Q: What does DFT (LDA) give for Li$_{4}$HF$_{3}$ (#221) (+2.25% shear deformation between [110] and [001])?
A: The theoretical VBM–CBM gap is 7.0 eV.